1. InPuVCl6 (P-31c): r2SCAN+U mean Bader charge (In) 0.85 e, mean Bader charge (Pu) 2.06 e, mean Bader charge (V) 1.46 e, mean Bader charge (Cl) -0.73 e
2. CoCrN2 (R3m): r2SCAN mean Bader charge (Co) 1.09 e, mean Bader charge (Cr) 1.58 e, mean Bader charge (N) -1.33 e